Computed values

According to r²SCAN on r²SCAN+rVV10 geometries, a surface Hf atom (bonded to 6 O, and to N of the adsorbate; 1.1 Å below the adsorbate-free surface's top heavy atom) beside intact adsorbed N2H4 on hydroxylated (001) surface of monoclinic HfO2 with 7.6 bridging OH groups per nm² (surface coverage 0.95 nm⁻²) has an atoms-in-molecules (AIM) charge on Hf in the ground state of 2.62 e and a Bader charge on core-ionised Hf, counting the hole's positive charge of 2.77 e.